With rev-vdW-DF2, we obtain for the reaction CC(C)O* → CCO* + C* on Mo(321) (remark: this method missed its lab check) an energy barrier for the surface reaction from the adsorbed initial state of 1.03 eV.
Calculations on splitting of Al(CH3)3* into Al(CH3)2* + CH3* on the mixed aluminum/nickel-terminated NiAl(110) surface with r2SCAN+rVV10//rev-vdW-DF2 (remark: the same calculation in rev-vdW-DF2 missed its lab check) yield an energy barrier for the surface reaction from the adsorbed initial state of 0.06 eV and a TS energy vs. gas-phase reactant of -1.02 eV.
With rev-vdW-DF2, we obtain for CoO* → Co* + O* on Co(0001) (remark: this method missed its lab check; the saddle has no imaginary mode on a rigid slab) an energy barrier for the surface reaction from the adsorbed initial state of 0.05 eV.
With r2SCAN+rVV10//rev-vdW-DF2, we obtain for the reaction SiHI3* → SiHI2* + I* on Co/Si-terminated CoSi(100) (remark: the same calculation in rev-vdW-DF2 missed its lab check; an adsorbate has partly split; the barrier may be too low, as DFT didn't follow the whole path; it probably has a faster way to split; the slab's lower magnetic state isn't used) an energy barrier for the surface reaction from the adsorbed initial state of 0.27 eV.
Calculations on the elementary step CH2C* + * → CHC* + H* on tetragonal WSi2(112) with Si termination with r2SCAN+rVV10//rev-vdW-DF2 (remark: the same calculation in rev-vdW-DF2 missed its lab check; the surface itself rearranges) yield an energy barrier for the surface reaction from the adsorbed initial state of 1.07 eV.
With RPBE//rev-vdW-DF2, we obtain for RhH(PF3)3* dissociation to Rh(PF3)3* + H* on Si-terminated RhSi(011), a MnP-type structure indexed with b < a < c an energy barrier for the surface reaction from the adsorbed initial state of 0.04 eV.
Calculations on the reaction Ti(CH3CH(CH3)O)2* → Ti(CH3CH(CH3)O)* + CH3CH(CH3)O* on Si-terminated C54-TiSi2(111) with optB88-vdW//rev-vdW-DF2 (remark: the same calculation in rev-vdW-DF2 missed its lab check) yield an energy barrier for the surface reaction from the adsorbed initial state of 0.34 eV.
With rev-vdW-DF2, we obtain for the reaction SiCl3N(CH3)2* → N(CH3)2* + SiCl3* on Si-terminated NiSi2(111) (remark: this method missed its lab check; only an estimate, as no saddle converged; further bonds break past the saddle) an energy barrier for the surface reaction from the adsorbed initial state of 0.64 eV and a TS energy vs. gas-phase reactant of 0.02 eV.
With rev-vdW-DF2, we obtain for AlClI_ad → AlCl_ad + I_ad on Al-terminated γ-TiAl (110) (remark: this method missed its lab check) an energy barrier for the surface reaction from the adsorbed initial state of 0.21 eV.
Calculations on the splitting of surface-bound CH3CH2CH2 into surface-bound CH3CH2CH and one hydrogen adatom on the (001) face of beta-Mo2N terminated by molybdenum and nitrogen with optB88-vdW//rev-vdW-DF2 (remark: the same calculation in rev-vdW-DF2 missed its lab check) yield an energy barrier for the surface reaction from the adsorbed initial state of 0.64 eV.
With optB88-vdW//rev-vdW-DF2, we obtain for the reaction Sc(Me-amd)(Cp)* → Sc(Me-amd)* + (Cp)* on Al/Sc-terminated Al3Sc(111) (Me-amd: N,N'-dimethylacetamidinate) (remark: the same calculation in rev-vdW-DF2 missed its lab check; DFT didn't follow the whole path) an energy barrier for the surface reaction from the adsorbed initial state of 1.50 eV.
With optB88-vdW//rev-vdW-DF2, we obtain for decomposition of surface-bound Ir(cyclo-C(CH2)CHCHCHCH) to adsorbed Ir and adsorbed cyclo-C(CH2)CHCHCHCH on iridium (211) (remark: the same calculation in rev-vdW-DF2 missed its lab check) an energy barrier for the surface reaction from the adsorbed initial state of 1.08 eV.
Calculations on the reaction cyclo[CH(O)CH2CH2CHCHCH2CH2CH]* → cod* + O* on Ru(0001) (cod: 1,5-cyclooctadiene) with RPBE//rev-vdW-DF2 yield an energy barrier for the surface reaction from the adsorbed initial state of 0.74 eV.
With rev-vdW-DF2, we obtain for splitting of Ti(HBr)(NH)Br2* into Ti(NH)Br2* + HBr* on the mixed nitrogen/titanium-terminated TiN(100) surface (remark: this method missed its lab check; freeing the products takes more than this barrier; a reactant or product has no intact minimum) an energy barrier for the surface reaction from the adsorbed initial state of 0.09 eV.
With RPBE//rev-vdW-DF2, we obtain for the reaction Al(CH3CH(CH2)CH3)2(Me-amd)* → Al(CH3CH(CH2)CH3)(Me-amd)* + CH3CH(CH2)CH3* on Al-terminated θ-CuAl2(001) (Me-amd: N,N'-dimethylacetamidinate) (remark: the reactant is unbound in this method, so this means little) an energy barrier for the surface reaction from the adsorbed initial state of 0.87 eV.
Calculations on CH3C(C)C* dissociation into CH3CC* and C* on Rh(111) with RPBE//rev-vdW-DF2 yield an energy barrier for the surface reaction from the adsorbed initial state of 1.09 eV.